Computed values

## amorphous InGaZnO₄, O atom (bonded to 2 In and 2 Ga; 3.12 Å from the defect) at an O vacancy holding one H (charge +1; as H on metal; the missing O was bonded to 3 In and 1 Zn; nearest metals Zn at 1.8 Å, In at 2.2 Å, In at 2.3 Å, In at 2.5 Å and Zn at 3.0 Å)
LAK on r²SCAN geometries results
remark: such values missed their lab check; a learned potential made the glass
C_Q (e²qQ/h) of ¹⁷O: 2.94 MHz